Simulation summary

HSEsol predicts that monoclinic Sr₂AuAsO₆ (space group C2/m, No. 12) has a calculated minimum direct band gap of 3.133 eV and a directionally averaged hole effective mass (harmonic mean) of 3.052 m_0.

HSE predicts that tetragonal Mg₅FeNi₂O₈ (space group P4/mmm, No. 123) (remark: not the ground state) has a mean atomic volume of 9.4 A^3/atom.